Computed values

crystal	space group	case	theory	remark	substitution energy [eV]
rock-salt CaO	Fm3̄m	As replacing O (AsO), 1 in 16	MS1	doubtful: it includes the strain energy of another functional's geometry	8.13